harmonic transition-state theory on RPBE//rev-vdW-DF2 predicts that the reaction N2H4* → NH2NH* + H* on Ru(0001) precovered with 1.3 (Cp) per nm² (1.59 nm² cell) has a log₁₀ of the forward rate constant k<sub>f</sub> (s⁻¹) at 200 °C of 5.1, a log₁₀ of the forward rate constant k<sub>f</sub> (s⁻¹) at 300 °C of 6.5, a log₁₀ of the forward rate constant k<sub>f</sub> (s⁻¹) at 400 °C of 7.5 and a log10(k<sub>rev</sub>/s⁻¹) at 300 °C, per site at unit coverages of 0.7. harmonic transition-state theory on optB88-vdW//rev-vdW-DF2 predicts that H<sub>2</sub>* → 2 H* on Mo(111) (remark: the same calculation in rev-vdW-DF2 missed its lab check on barriers) has a log₁₀ of the forward rate constant k<sub>f</sub> (s⁻¹) at 200 °C of 12.4, a log₁₀ of the forward rate constant k<sub>f</sub> (s⁻¹) at 300 °C of 12.5, a log₁₀ of the forward rate constant k<sub>f</sub> (s⁻¹) at 400 °C of 12.5, a log10(k<sub>rev</sub>/s⁻¹) at 300 °C, per site at unit coverages of 4.5 and a log10 of the fraction of gas-phase collisions with the surface that lead to reaction at 300 °C of -0.7.